crystal; symmetry; theory; hole mass (in the ab plane) [m_e]; hole mass (along c) [m_e]
CsRb2Cu3As2; R-3m; r²SCAN+rVV10; 1.5; 0.82